Computed values

The reaction Si-O + CH3OH → Si-OCH3 + H-O of one molecule with one Si-O bond in SiO2 with an amorphous structure (for one representative 1.61 Å Si–O bond, attacked Si coordinated by 4 O, leaving O by 2 Si, Si–O–Si angle 158°) was studied in rev-vdW-DF2 on r2SCAN+rVV10 geometries (remark: barely checked against measurements; a learned potential made the glass; probably about 0.2 eV too low, to judge by coupled cluster on molecules), where its reaction barrier measured from the free molecule and the empty glass equals 1.30 eV and its E_act with respect to the molecule's most favorable state next to the bond equals 1.47 eV.